Computed values

Crystal, Case, Method, Remark, BE(Mo 3d5/2) relative to the Fermi edge with single-line experimental calibration [eV], ΔE_B(Mo 3d5/2) relative to the substrate line [eV]
"Mo(110), with half a layer of O in threefold hollows (2×1)", "surface Mo atom (bonded to O, H and 10 Mo; 1.2 Å below the adsorbate-free surface's top heavy atom; one of 2 alike) beside reacted SiH4 (split into SiH3 (on O) and H (on Mo)), coverage 0.89 per nm²", PBEsol ΔSCF on r2SCAN+rVV10 geometries, "its lab check passed, but had no case like this; other products may be lower", 227.99, 0.09